Relaxed structures from a DFT study of an ordered alloy with C on 1 of 8 P sites in InP (F-43m); neutral In8P7C cell of symmetry F-43m, in shear on (111) along [11-2]

They can include metastable forms, forms that only their symmetry keeps from distorting, and reference structures, such as a clean host or a free molecule. Many lattices were held, and may come from another functional.

The crystal with its guest (In8P7C), relaxed in r2SCAN with the lattice free:
{"group": "R3m", "cell": {"a": 8.202, "c": 20.09}, "sites": [["C", "3a", 0, 0, 0.875], ["In", "3a", 0, 0, 0.5017], ["In", "3a", 0, 0, 0.9866], ["In", "9b", 0.036, 0.518, 0.5045], ["In", "9b", 0.1689, 0.3377, 0.3328], ["P", "3a", 0, 0, 0.375], ["P", "9b", 0.0054, 0.5027, 0.8737], ["P", "9b", 0.1693, 0.3386, 0.7097]]}

The crystal with its guest (In8P7C), relaxed in r2SCAN with its shear strain held at 1.4% and its other strains free:
{"group": "Cm", "cell": {"a": 14.141, "b": 8.221, "c": 8.25, "beta": 125.55}, "sites": [["C", "2a", 0.3749, 0.5, 0.1249], ["In", "2a", 0.0013, 0.5, 0.0047], ["In", "2a", 0.0014, 0.5, 0.4977], ["In", "2a", 0.4864, 0.5, 0.4589], ["In", "2a", 0.4865, 0.5, 0.0134], ["In", "4b", 0.2484, 0.2536, 0.4983], ["In", "4b", 0.2631, 0.2769, 0.013], ["P", "2a", 0.3707, 0, 0.121], ["P", "2a", 0.3752, 0, 0.6254], ["P", "2a", 0.3798, 0.5, 0.6299], ["P", "4b", 0.1251, 0.2461, 0.629], ["P", "4b", 0.1252, 0.2462, 0.1218]]}

The crystal with its guest (In8P7C), relaxed in r2SCAN with its shear strain held at 3.5% and its other strains free:
{"group": "Cm", "cell": {"a": 14.045, "b": 8.249, "c": 8.322, "beta": 125.98}, "sites": [["C", "2a", 0.3749, 0.5, 0.1248], ["In", "2a", 0.0007, 0.5, 0.004], ["In", "2a", 0.0008, 0.5, 0.4967], ["In", "2a", 0.4861, 0.5, 0.4577], ["In", "2a", 0.4865, 0.5, 0.0134], ["In", "4b", 0.2486, 0.2541, 0.4984], ["In", "4b", 0.2626, 0.2769, 0.0122], ["P", "2a", 0.3703, 0, 0.1209], ["P", "2a", 0.3755, 0, 0.626], ["P", "2a", 0.3811, 0.5, 0.6313], ["P", "4b", 0.1253, 0.2463, 0.629], ["P", "4b", 0.1255, 0.2466, 0.123]]}

The crystal with its guest (In8P7C), relaxed in r2SCAN with its shear strain held at 7% and its other strains free:
{"group": "Cm", "cell": {"a": 13.894, "b": 8.3, "c": 8.441, "beta": 126.82}, "sites": [["C", "2a", 0.3747, 0.5, 0.1245], ["In", "2a", 0.4858, 0.5, 0.4561], ["In", "2a", 0.4866, 0.5, 0.0138], ["In", "2a", 0.4996, 0, 0.0033], ["In", "2a", 0.4999, 0, 0.495], ["In", "4b", 0.2491, 0.2548, 0.4987], ["In", "4b", 0.2616, 0.2769, 0.0111], ["P", "2a", 0.3693, 0, 0.1203], ["P", "2a", 0.376, 0, 0.6268], ["P", "2a", 0.3835, 0.5, 0.6338], ["P", "4b", 0.1256, 0.2467, 0.6287], ["P", "4b", 0.126, 0.2472, 0.1248]]}

The crystal with its guest (In8P7C), relaxed in r2SCAN with its shear strain held at 10.5% and its other strains free:
{"group": "Cm", "cell": {"a": 13.754, "b": 8.357, "c": 8.558, "beta": 127.75}, "sites": [["C", "2a", 0.3743, 0.5, 0.1241], ["In", "2a", 0.4857, 0.5, 0.4549], ["In", "2a", 0.4867, 0.5, 0.0146], ["In", "2a", 0.4986, 0, 0.0028], ["In", "2a", 0.4989, 0, 0.4933], ["In", "4b", 0.2498, 0.2557, 0.4994], ["In", "4b", 0.2606, 0.277, 0.0099], ["P", "2a", 0.368, 0, 0.1191], ["P", "2a", 0.3766, 0, 0.6275], ["P", "2a", 0.3861, 0.5, 0.6365], ["P", "4b", 0.1258, 0.2472, 0.6281], ["P", "4b", 0.1264, 0.2477, 0.1263]]}

The crystal with its guest (In8P7C), relaxed in r2SCAN with its shear strain held at 14% and its other strains free:
{"group": "Cm", "cell": {"a": 13.626, "b": 8.413, "c": 8.675, "beta": 128.76}, "sites": [["C", "2a", 0.3738, 0.5, 0.1236], ["In", "2a", 0.4857, 0.5, 0.4539], ["In", "2a", 0.4867, 0.5, 0.0155], ["In", "2a", 0.4975, 0, 0.0024], ["In", "2a", 0.4978, 0, 0.4914], ["In", "4b", 0.2507, 0.2565, 0.5002], ["In", "4b", 0.2594, 0.2771, 0.0087], ["P", "2a", 0.3663, 0, 0.1175], ["P", "2a", 0.3772, 0, 0.6283], ["P", "2a", 0.389, 0.5, 0.6394], ["P", "4b", 0.1261, 0.2477, 0.6274], ["P", "4b", 0.1268, 0.2483, 0.1277]]}

The crystal with its guest (In8P7C), relaxed in r2SCAN with its shear strain held at 17.5% and its other strains free:
{"group": "Cm", "cell": {"a": 13.511, "b": 8.467, "c": 8.792, "beta": 129.83}, "sites": [["C", "2a", 0.3731, 0.5, 0.123], ["In", "2a", 0.4856, 0.5, 0.453], ["In", "2a", 0.4867, 0.5, 0.0166], ["In", "2a", 0.4964, 0, 0.0021], ["In", "2a", 0.4965, 0, 0.4892], ["In", "4b", 0.2517, 0.2573, 0.5013], ["In", "4b", 0.258, 0.2773, 0.0073], ["P", "2a", 0.3644, 0, 0.1154], ["P", "2a", 0.3782, 0, 0.6291], ["P", "2a", 0.3923, 0.5, 0.6427], ["P", "4b", 0.1264, 0.2482, 0.6267], ["P", "4b", 0.1273, 0.2487, 0.1292]]}

The crystal with its guest (In8P7C), relaxed in r2SCAN with its shear strain held at 21% and its other strains free:
{"group": "Cm", "cell": {"a": 13.411, "b": 8.517, "c": 8.91, "beta": 130.97}, "sites": [["C", "2a", 0.3724, 0.5, 0.1223], ["In", "2a", 0.4856, 0.5, 0.4521], ["In", "2a", 0.4867, 0.5, 0.0179], ["In", "2a", 0.495, 0, 0.4868], ["In", "2a", 0.4951, 0, 0.0018], ["In", "4b", 0.2529, 0.2582, 0.5027], ["In", "4b", 0.2564, 0.2776, 0.0058], ["P", "2a", 0.3621, 0, 0.1129], ["P", "2a", 0.3793, 0, 0.63], ["P", "2a", 0.3961, 0.5, 0.6465], ["P", "4b", 0.1268, 0.2488, 0.6258], ["P", "4b", 0.1277, 0.2493, 0.1306]]}

The crystal with its guest (In8P7C), relaxed in r2SCAN with its shear strain held at 24.5% and its other strains free:
{"group": "Cm", "cell": {"a": 13.322, "b": 8.566, "c": 9.026, "beta": 132.14}, "sites": [["C", "2a", 0.3714, 0.5, 0.1213], ["In", "2a", 0.4857, 0.5, 0.4512], ["In", "2a", 0.4865, 0.5, 0.0192], ["In", "2a", 0.4936, 0, 0.4846], ["In", "2a", 0.4937, 0, 0.0015], ["In", "4b", 0.2543, 0.2591, 0.5041], ["In", "4b", 0.2546, 0.2777, 0.0042], ["P", "2a", 0.3595, 0, 0.1102], ["P", "2a", 0.3805, 0, 0.6311], ["P", "2a", 0.4004, 0.5, 0.6506], ["P", "4b", 0.1273, 0.2494, 0.625], ["P", "4b", 0.1281, 0.2497, 0.1319]]}

The crystal with its guest (In8P7C), relaxed in r2SCAN with its shear strain held at 28% and its other strains free:
{"group": "Cm", "cell": {"a": 13.247, "b": 8.609, "c": 9.146, "beta": 133.34}, "sites": [["C", "2a", 0.3702, 0.5, 0.12], ["In", "2a", 0.4856, 0.5, 0.4501], ["In", "2a", 0.4862, 0.5, 0.0205], ["In", "2a", 0.4919, 0, 0.4821], ["In", "2a", 0.4921, 0, 0.0014], ["In", "4b", 0.2525, 0.2778, 0.0022], ["In", "4b", 0.2559, 0.26, 0.5058], ["P", "2a", 0.3567, 0, 0.1071], ["P", "2a", 0.3823, 0, 0.6327], ["P", "2a", 0.4052, 0.5, 0.6554], ["P", "4b", 0.1279, 0.2497, 0.6241], ["P", "4b", 0.1286, 0.25, 0.1333]]}

The crystal with its guest (In8P7C), relaxed in r2SCAN with its shear strain held at 31.5% and its other strains free:
{"group": "Cm", "cell": {"a": 13.188, "b": 8.641, "c": 9.269, "beta": 134.54}, "sites": [["C", "2a", 0.3686, 0.5, 0.1185], ["In", "2a", 0.4856, 0.5, 0.4487], ["In", "2a", 0.4856, 0.5, 0.0219], ["In", "2a", 0.49, 0, 0.4789], ["In", "2a", 0.4902, 0, 0.0011], ["In", "4b", 0.2496, 0.2782, 0.9995], ["In", "4b", 0.2577, 0.2607, 0.5078], ["P", "2a", 0.3532, 0, 0.1033], ["P", "2a", 0.385, 0, 0.6352], ["P", "2a", 0.4109, 0.5, 0.661], ["P", "4b", 0.1289, 0.2502, 0.6233], ["P", "4b", 0.1292, 0.2503, 0.1351]]}

The crystal with its guest (In8P7C), relaxed in r2SCAN with its shear strain held at 35% and its other strains free:
{"group": "Cm", "cell": {"a": 13.115, "b": 8.656, "c": 9.173, "beta": 134.24}, "sites": [["C", "2a", 0.25, 0, 0.3834], ["In", "2a", 0.0134, 0.5, 0.0252], ["In", "2a", 0.0385, 0, 0.0541], ["In", "2a", 0.462, 0, 0.4771], ["In", "2a", 0.487, 0.5, 0.4989], ["In", "4b", 0.25, 0.2608, 0.9901], ["In", "4b", 0.2501, 0.2213, 0.5044], ["P", "2a", 0.2497, 0.5, 0.4009], ["P", "2a", 0.2499, 0.5, 0.8329], ["P", "2a", 0.25, 0, 0.8596], ["P", "4b", 0.0073, 0.2503, 0.8774], ["P", "4b", 0.4924, 0.2505, 0.362]]}

The crystal with its guest (In8P7C), relaxed in r2SCAN with its shear strain held at 38.5% and its other strains free:
{"group": "Cm", "cell": {"a": 13.031, "b": 8.645, "c": 8.962, "beta": 132.97}, "sites": [["C", "2a", 0.251, 0, 0.3868], ["In", "2a", 0.0183, 0.5, 0.0332], ["In", "2a", 0.0419, 0, 0.0599], ["In", "2a", 0.4613, 0, 0.4778], ["In", "2a", 0.4825, 0.5, 0.4958], ["In", "4b", 0.2496, 0.2589, 0.9862], ["In", "4b", 0.2508, 0.2197, 0.5118], ["P", "2a", 0.2481, 0.5, 0.8252], ["P", "2a", 0.249, 0, 0.8463], ["P", "2a", 0.2499, 0.5, 0.4089], ["P", "4b", 0.0097, 0.2501, 0.8794], ["P", "4b", 0.489, 0.2507, 0.3558]]}

The crystal with its guest (In8P7C), relaxed in r2SCAN with its shear strain held at 36.75% and its other strains free:
{"group": "Cm", "cell": {"a": 13.066, "b": 8.655, "c": 9.063, "beta": 133.59}, "sites": [["C", "2a", 0.2505, 0, 0.3851], ["In", "2a", 0.0161, 0.5, 0.0295], ["In", "2a", 0.0401, 0, 0.0569], ["In", "2a", 0.4616, 0, 0.4774], ["In", "2a", 0.4845, 0.5, 0.4968], ["In", "4b", 0.2497, 0.2595, 0.9879], ["In", "4b", 0.2505, 0.2205, 0.508], ["P", "2a", 0.2491, 0.5, 0.8296], ["P", "2a", 0.2494, 0, 0.8527], ["P", "2a", 0.25, 0.5, 0.4054], ["P", "4b", 0.0084, 0.2503, 0.8786], ["P", "4b", 0.4906, 0.2504, 0.3589]]}

The crystal with its guest (In8P7C), relaxed in PBEsol with its shear strain held at 1.4% and its other strains free:
{"group": "Cm", "cell": {"a": 14.069, "b": 8.176, "c": 8.209, "beta": 125.53}, "sites": [["C", "2a", 0.3749, 0.5, 0.1249], ["In", "2a", 0.0014, 0.5, 0.005], ["In", "2a", 0.0015, 0.5, 0.4975], ["In", "2a", 0.4861, 0.5, 0.4581], ["In", "2a", 0.4862, 0.5, 0.0135], ["In", "4b", 0.2482, 0.2539, 0.4981], ["In", "4b", 0.2633, 0.2774, 0.0131], ["P", "2a", 0.3702, 0, 0.1205], ["P", "2a", 0.3753, 0, 0.6256], ["P", "2a", 0.3804, 0.5, 0.6306], ["P", "4b", 0.1252, 0.2455, 0.6297], ["P", "4b", 0.1253, 0.2456, 0.1213]]}

The crystal with its guest (In8P7C), relaxed in PBEsol with its shear strain held at 3.5% and its other strains free:
{"group": "Cm", "cell": {"a": 13.971, "b": 8.207, "c": 8.278, "beta": 125.99}, "sites": [["C", "2a", 0.3747, 0.5, 0.1246], ["In", "2a", 0.0008, 0.5, 0.0046], ["In", "2a", 0.001, 0.5, 0.4965], ["In", "2a", 0.4859, 0.5, 0.4568], ["In", "2a", 0.4863, 0.5, 0.0138], ["In", "4b", 0.2486, 0.2544, 0.4984], ["In", "4b", 0.2627, 0.2774, 0.0123], ["P", "2a", 0.3696, 0, 0.1203], ["P", "2a", 0.3756, 0, 0.6261], ["P", "2a", 0.3819, 0.5, 0.632], ["P", "4b", 0.1253, 0.2457, 0.6294], ["P", "4b", 0.1256, 0.246, 0.1226]]}

The crystal with its guest (In8P7C), relaxed in PBEsol with its shear strain held at 7% and its other strains free:
{"group": "Cm", "cell": {"a": 13.821, "b": 8.257, "c": 8.397, "beta": 126.82}, "sites": [["C", "2a", 0.3745, 0.5, 0.1243], ["In", "2a", 0.4856, 0.5, 0.4551], ["In", "2a", 0.4865, 0.5, 0.0143], ["In", "2a", 0.4997, 0, 0.0038], ["In", "2a", 0.5, 0, 0.4946], ["In", "4b", 0.2492, 0.2554, 0.4989], ["In", "4b", 0.2616, 0.2775, 0.011], ["P", "2a", 0.3684, 0, 0.1195], ["P", "2a", 0.3761, 0, 0.6269], ["P", "2a", 0.3846, 0.5, 0.6348], ["P", "4b", 0.1255, 0.2462, 0.629], ["P", "4b", 0.1261, 0.2467, 0.1245]]}

The crystal with its guest (In8P7C), relaxed in PBEsol with its shear strain held at 10.5% and its other strains free:
{"group": "Cm", "cell": {"a": 13.679, "b": 8.314, "c": 8.512, "beta": 127.75}, "sites": [["C", "2a", 0.3741, 0.5, 0.1238], ["In", "2a", 0.4855, 0.5, 0.4538], ["In", "2a", 0.4867, 0.5, 0.0153], ["In", "2a", 0.4985, 0, 0.0032], ["In", "2a", 0.4988, 0, 0.4926], ["In", "4b", 0.25, 0.2563, 0.4996], ["In", "4b", 0.2604, 0.2776, 0.0097], ["P", "2a", 0.3668, 0, 0.1181], ["P", "2a", 0.3767, 0, 0.6277], ["P", "2a", 0.3876, 0.5, 0.6379], ["P", "4b", 0.1258, 0.2467, 0.6284], ["P", "4b", 0.1265, 0.2474, 0.1262]]}

The crystal with its guest (In8P7C), relaxed in PBEsol with its shear strain held at 14% and its other strains free:
{"group": "Cm", "cell": {"a": 13.548, "b": 8.37, "c": 8.626, "beta": 128.75}, "sites": [["C", "2a", 0.3735, 0.5, 0.1232], ["In", "2a", 0.4856, 0.5, 0.4528], ["In", "2a", 0.4868, 0.5, 0.0164], ["In", "2a", 0.4973, 0, 0.0029], ["In", "2a", 0.4975, 0, 0.4904], ["In", "4b", 0.2511, 0.2573, 0.5007], ["In", "4b", 0.259, 0.2779, 0.0083], ["P", "2a", 0.3648, 0, 0.1161], ["P", "2a", 0.3773, 0, 0.6285], ["P", "2a", 0.3909, 0.5, 0.6412], ["P", "4b", 0.126, 0.2473, 0.6276], ["P", "4b", 0.1269, 0.248, 0.1277]]}

The crystal with its guest (In8P7C), relaxed in PBEsol with its shear strain held at 17.5% and its other strains free:
{"group": "Cm", "cell": {"a": 13.437, "b": 8.425, "c": 8.742, "beta": 129.86}, "sites": [["C", "2a", 0.3729, 0.5, 0.1225], ["In", "2a", 0.4857, 0.5, 0.4519], ["In", "2a", 0.4869, 0.5, 0.0178], ["In", "2a", 0.496, 0, 0.4881], ["In", "2a", 0.496, 0, 0.0025], ["In", "4b", 0.2523, 0.2583, 0.5021], ["In", "4b", 0.2575, 0.2782, 0.0068], ["P", "2a", 0.3625, 0, 0.1136], ["P", "2a", 0.3781, 0, 0.6292], ["P", "2a", 0.3948, 0.5, 0.645], ["P", "4b", 0.1264, 0.248, 0.6266], ["P", "4b", 0.1274, 0.2486, 0.1293]]}

The crystal with its guest (In8P7C), relaxed in PBEsol with its shear strain held at 21% and its other strains free:
{"group": "Cm", "cell": {"a": 13.33, "b": 8.475, "c": 8.857, "beta": 130.97}, "sites": [["C", "2a", 0.3721, 0.5, 0.1218], ["In", "2a", 0.4857, 0.5, 0.4508], ["In", "2a", 0.4871, 0.5, 0.0195], ["In", "2a", 0.4943, 0, 0.4853], ["In", "2a", 0.4944, 0, 0.002], ["In", "4b", 0.2538, 0.2595, 0.5036], ["In", "4b", 0.2556, 0.2785, 0.0048], ["P", "2a", 0.3597, 0, 0.1105], ["P", "2a", 0.3792, 0, 0.6301], ["P", "2a", 0.3995, 0.5, 0.6499], ["P", "4b", 0.1267, 0.2486, 0.6257], ["P", "4b", 0.1279, 0.2491, 0.1309]]}

The crystal with its guest (In8P7C), relaxed in PBEsol with its shear strain held at 24.5% and its other strains free:
{"group": "Cm", "cell": {"a": 13.237, "b": 8.524, "c": 8.97, "beta": 132.15}, "sites": [["C", "2a", 0.3707, 0.5, 0.1205], ["In", "2a", 0.4859, 0.5, 0.4496], ["In", "2a", 0.487, 0.5, 0.0213], ["In", "2a", 0.4923, 0, 0.4822], ["In", "2a", 0.4927, 0, 0.0018], ["In", "4b", 0.2531, 0.2789, 0.0025], ["In", "4b", 0.2559, 0.2608, 0.5059], ["P", "2a", 0.3561, 0, 0.1066], ["P", "2a", 0.3808, 0, 0.6315], ["P", "2a", 0.4053, 0.5, 0.6556], ["P", "4b", 0.1272, 0.2493, 0.6245], ["P", "4b", 0.1284, 0.2497, 0.1326]]}

The crystal with its guest (In8P7C), relaxed in PBEsol with its shear strain held at 28% and its other strains free:
{"group": "Cm", "cell": {"a": 13.156, "b": 8.565, "c": 9.084, "beta": 133.36}, "sites": [["C", "2a", 0.3692, 0.5, 0.119], ["In", "2a", 0.486, 0.5, 0.4484], ["In", "2a", 0.4869, 0.5, 0.0235], ["In", "2a", 0.49, 0, 0.4782], ["In", "2a", 0.4906, 0, 0.0016], ["In", "4b", 0.25, 0.2794, 0.9996], ["In", "4b", 0.2584, 0.2622, 0.5085], ["P", "2a", 0.3514, 0, 0.1016], ["P", "2a", 0.3831, 0, 0.6336], ["P", "2a", 0.4122, 0.5, 0.6625], ["P", "4b", 0.1279, 0.25, 0.6233], ["P", "4b", 0.129, 0.2502, 0.1345]]}

The crystal with its guest (In8P7C), relaxed in PBEsol with its shear strain held at 35% and its other strains free:
{"group": "Cm", "cell": {"a": 12.995, "b": 8.588, "c": 9.085, "beta": 134.18}, "sites": [["C", "2a", 0.2504, 0, 0.3865], ["In", "2a", 0.0246, 0.5, 0.0412], ["In", "2a", 0.042, 0, 0.0582], ["In", "2a", 0.4589, 0, 0.4739], ["In", "2a", 0.4757, 0.5, 0.4908], ["In", "4b", 0.2497, 0.2587, 0.9795], ["In", "4b", 0.2505, 0.2149, 0.5161], ["P", "2a", 0.2494, 0.5, 0.8195], ["P", "2a", 0.2495, 0, 0.8393], ["P", "2a", 0.2501, 0.5, 0.4231], ["P", "4b", 0.0118, 0.2513, 0.882], ["P", "4b", 0.4878, 0.2514, 0.3562]]}

The crystal with its guest (In8P7C), relaxed in PBEsol with its shear strain held at 33.25% and its other strains free:
{"group": "Cm", "cell": {"a": 13.05, "b": 8.598, "c": 9.202, "beta": 134.8}, "sites": [["C", "2a", 0.2501, 0, 0.3853], ["In", "2a", 0.0191, 0.5, 0.0327], ["In", "2a", 0.0403, 0, 0.0557], ["In", "2a", 0.4598, 0, 0.4746], ["In", "2a", 0.4809, 0.5, 0.494], ["In", "4b", 0.2498, 0.2606, 0.9841], ["In", "4b", 0.2502, 0.2178, 0.5098], ["P", "2a", 0.2499, 0.5, 0.8255], ["P", "2a", 0.2499, 0, 0.8514], ["P", "2a", 0.2501, 0.5, 0.413], ["P", "4b", 0.0093, 0.2508, 0.8798], ["P", "4b", 0.4906, 0.2507, 0.3604]]}

The crystal with its guest (In8P7C), relaxed in PBEsol with its shear strain held at 31.5% and its other strains free:
{"group": "Cm", "cell": {"a": 13.088, "b": 8.591, "c": 9.2, "beta": 134.58}, "sites": [["C", "2a", 0.3664, 0.5, 0.1163], ["In", "2a", 0.4853, 0.5, 0.0241], ["In", "2a", 0.4857, 0.5, 0.4462], ["In", "2a", 0.4881, 0, 0.4723], ["In", "2a", 0.4883, 0, 0.0039], ["In", "4b", 0.2444, 0.2808, 0.9944], ["In", "4b", 0.2628, 0.2615, 0.5128], ["P", "2a", 0.3434, 0, 0.0934], ["P", "2a", 0.3916, 0, 0.6416], ["P", "2a", 0.4199, 0.5, 0.67], ["P", "4b", 0.1292, 0.2504, 0.6217], ["P", "4b", 0.1294, 0.2504, 0.1372]]}

The crystal with its guest (In8P7C), relaxed in RPBE with its shear strain held at 1.4% and its other strains free:
{"group": "Cm", "cell": {"a": 14.405, "b": 8.371, "c": 8.405, "beta": 125.53}, "sites": [["C", "2a", 0.3749, 0.5, 0.1248], ["In", "2a", 0.0013, 0.5, 0.0046], ["In", "2a", 0.0013, 0.5, 0.4976], ["In", "2a", 0.4864, 0.5, 0.459], ["In", "2a", 0.4865, 0.5, 0.0134], ["In", "4b", 0.2484, 0.2536, 0.4983], ["In", "4b", 0.263, 0.2769, 0.0129], ["P", "2a", 0.3711, 0, 0.1214], ["P", "2a", 0.3753, 0, 0.6256], ["P", "2a", 0.3795, 0.5, 0.6296], ["P", "4b", 0.1251, 0.2465, 0.6286], ["P", "4b", 0.1253, 0.2466, 0.1223]]}

The crystal with its guest (In8P7C), relaxed in RPBE with its shear strain held at 3.5% and its other strains free:
{"group": "Cm", "cell": {"a": 14.307, "b": 8.401, "c": 8.478, "beta": 125.98}, "sites": [["C", "2a", 0.3748, 0.5, 0.1247], ["In", "2a", 0.0007, 0.5, 0.0041], ["In", "2a", 0.0009, 0.5, 0.4967], ["In", "2a", 0.4862, 0.5, 0.4579], ["In", "2a", 0.4866, 0.5, 0.0135], ["In", "4b", 0.2486, 0.254, 0.4984], ["In", "4b", 0.2626, 0.2768, 0.0122], ["P", "2a", 0.3707, 0, 0.1213], ["P", "2a", 0.3755, 0, 0.626], ["P", "2a", 0.3807, 0.5, 0.6309], ["P", "4b", 0.1253, 0.2467, 0.6286], ["P", "4b", 0.1255, 0.2469, 0.1233]]}

The crystal with its guest (In8P7C), relaxed in RPBE with its shear strain held at 7% and its other strains free:
{"group": "Cm", "cell": {"a": 14.157, "b": 8.45, "c": 8.601, "beta": 126.81}, "sites": [["C", "2a", 0.3746, 0.5, 0.1244], ["In", "2a", 0.0001, 0.5, 0.4952], ["In", "2a", 0.4858, 0.5, 0.4561], ["In", "2a", 0.4866, 0.5, 0.0139], ["In", "2a", 0.4998, 0, 0.0034], ["In", "4b", 0.249, 0.2547, 0.4987], ["In", "4b", 0.2616, 0.2767, 0.0111], ["P", "2a", 0.3699, 0, 0.1209], ["P", "2a", 0.376, 0, 0.6268], ["P", "2a", 0.3828, 0.5, 0.6331], ["P", "4b", 0.1255, 0.2469, 0.6283], ["P", "4b", 0.126, 0.2474, 0.125]]}

The crystal with its guest (In8P7C), relaxed in RPBE with its shear strain held at 10.5% and its other strains free:
{"group": "Cm", "cell": {"a": 14.014, "b": 8.504, "c": 8.721, "beta": 127.72}, "sites": [["C", "2a", 0.3741, 0.5, 0.1239], ["In", "2a", 0.4856, 0.5, 0.4548], ["In", "2a", 0.4867, 0.5, 0.0146], ["In", "2a", 0.4989, 0, 0.003], ["In", "2a", 0.4992, 0, 0.4938], ["In", "4b", 0.2496, 0.2554, 0.4992], ["In", "4b", 0.2607, 0.2768, 0.0101], ["P", "2a", 0.3687, 0, 0.1199], ["P", "2a", 0.3766, 0, 0.6276], ["P", "2a", 0.3852, 0.5, 0.6354], ["P", "4b", 0.1258, 0.2473, 0.6278], ["P", "4b", 0.1264, 0.2479, 0.1264]]}

The crystal with its guest (In8P7C), relaxed in RPBE with its shear strain held at 14% and its other strains free:
{"group": "Cm", "cell": {"a": 13.885, "b": 8.557, "c": 8.842, "beta": 128.72}, "sites": [["C", "2a", 0.3736, 0.5, 0.1234], ["In", "2a", 0.4856, 0.5, 0.4539], ["In", "2a", 0.4867, 0.5, 0.0155], ["In", "2a", 0.4979, 0, 0.0026], ["In", "2a", 0.4982, 0, 0.4919], ["In", "4b", 0.2504, 0.2562, 0.4999], ["In", "4b", 0.2596, 0.2769, 0.0089], ["P", "2a", 0.3673, 0, 0.1185], ["P", "2a", 0.3773, 0, 0.6283], ["P", "2a", 0.3879, 0.5, 0.6382], ["P", "4b", 0.126, 0.2477, 0.6273], ["P", "4b", 0.1268, 0.2483, 0.1278]]}

The crystal with its guest (In8P7C), relaxed in RPBE with its shear strain held at 17.5% and its other strains free:
{"group": "Cm", "cell": {"a": 13.773, "b": 8.609, "c": 8.964, "beta": 129.79}, "sites": [["C", "2a", 0.3731, 0.5, 0.1229], ["In", "2a", 0.4857, 0.5, 0.4531], ["In", "2a", 0.4868, 0.5, 0.0168], ["In", "2a", 0.4967, 0, 0.0022], ["In", "2a", 0.4969, 0, 0.4898], ["In", "4b", 0.2513, 0.2571, 0.5009], ["In", "4b", 0.2584, 0.2771, 0.0077], ["P", "2a", 0.3655, 0, 0.1166], ["P", "2a", 0.3779, 0, 0.6289], ["P", "2a", 0.3909, 0.5, 0.6413], ["P", "4b", 0.1263, 0.2482, 0.6266], ["P", "4b", 0.1272, 0.2488, 0.1291]]}

The crystal with its guest (In8P7C), relaxed in RPBE with its shear strain held at 21% and its other strains free:
{"group": "Cm", "cell": {"a": 13.677, "b": 8.657, "c": 9.087, "beta": 130.92}, "sites": [["C", "2a", 0.3723, 0.5, 0.1222], ["In", "2a", 0.4857, 0.5, 0.452], ["In", "2a", 0.4868, 0.5, 0.0182], ["In", "2a", 0.4955, 0, 0.0018], ["In", "2a", 0.4956, 0, 0.4877], ["In", "4b", 0.2524, 0.258, 0.5021], ["In", "4b", 0.2569, 0.2772, 0.0063], ["P", "2a", 0.3635, 0, 0.1144], ["P", "2a", 0.3789, 0, 0.6296], ["P", "2a", 0.3946, 0.5, 0.6449], ["P", "4b", 0.1267, 0.2487, 0.6258], ["P", "4b", 0.1276, 0.2492, 0.1304]]}

The crystal with its guest (In8P7C), relaxed in RPBE with its shear strain held at 24.5% and its other strains free:
{"group": "Cm", "cell": {"a": 13.592, "b": 8.703, "c": 9.209, "beta": 132.11}, "sites": [["C", "2a", 0.3713, 0.5, 0.121], ["In", "2a", 0.4857, 0.5, 0.4508], ["In", "2a", 0.4868, 0.5, 0.0197], ["In", "2a", 0.4942, 0, 0.4856], ["In", "2a", 0.4942, 0, 0.0016], ["In", "4b", 0.2537, 0.259, 0.5036], ["In", "4b", 0.2552, 0.2773, 0.0048], ["P", "2a", 0.3613, 0, 0.1118], ["P", "2a", 0.3799, 0, 0.6306], ["P", "2a", 0.3986, 0.5, 0.6488], ["P", "4b", 0.1271, 0.2491, 0.6249], ["P", "4b", 0.1281, 0.2495, 0.1317]]}

The crystal with its guest (In8P7C), relaxed in RPBE with its shear strain held at 28% and its other strains free:
{"group": "Cm", "cell": {"a": 13.525, "b": 8.738, "c": 9.336, "beta": 133.3}, "sites": [["C", "2a", 0.3698, 0.5, 0.1196], ["In", "2a", 0.4854, 0.5, 0.4492], ["In", "2a", 0.4862, 0.5, 0.0208], ["In", "2a", 0.4927, 0, 0.4834], ["In", "2a", 0.4929, 0, 0.0018], ["In", "4b", 0.253, 0.2773, 0.0027], ["In", "4b", 0.2551, 0.2597, 0.5051], ["P", "2a", 0.3589, 0, 0.1093], ["P", "2a", 0.3819, 0, 0.6325], ["P", "2a", 0.4032, 0.5, 0.6534], ["P", "4b", 0.1278, 0.2494, 0.6242], ["P", "4b", 0.1286, 0.2497, 0.1331]]}

The crystal with its guest (In8P7C), relaxed in RPBE with its shear strain held at 31.5% and its other strains free:
{"group": "Cm", "cell": {"a": 13.474, "b": 8.765, "c": 9.465, "beta": 134.52}, "sites": [["C", "2a", 0.3679, 0.5, 0.1178], ["In", "2a", 0.485, 0.5, 0.4474], ["In", "2a", 0.485, 0.5, 0.0219], ["In", "2a", 0.4912, 0, 0.4805], ["In", "2a", 0.4914, 0, 0.0022], ["In", "4b", 0.25, 0.2774, 0.9999], ["In", "4b", 0.2569, 0.2602, 0.507], ["P", "2a", 0.3558, 0, 0.106], ["P", "2a", 0.3851, 0, 0.6354], ["P", "2a", 0.4085, 0.5, 0.6586], ["P", "4b", 0.1288, 0.2496, 0.6235], ["P", "4b", 0.1291, 0.2497, 0.1348]]}

The crystal with its guest (In8P7C), relaxed in RPBE with its shear strain held at 38.5% and its other strains free:
{"group": "Cm", "cell": {"a": 13.343, "b": 8.651, "c": 9.261, "beta": 132.6}, "sites": [["C", "2a", 0.2642, 0, 0.4108], ["In", "2a", 0.0225, 0.5, 0.0484], ["In", "2a", 0.0727, 0, 0.0922], ["In", "2a", 0.4623, 0, 0.4776], ["In", "2a", 0.4788, 0.5, 0.4789], ["In", "4b", 0.2417, 0.2599, 0.9731], ["In", "4b", 0.2566, 0.2224, 0.527], ["P", "2a", 0.2241, 0.5, 0.7955], ["P", "2a", 0.241, 0, 0.8296], ["P", "2a", 0.2551, 0.5, 0.4135], ["P", "4b", 0.0099, 0.2473, 0.8927], ["P", "4b", 0.4816, 0.2488, 0.3341]]}
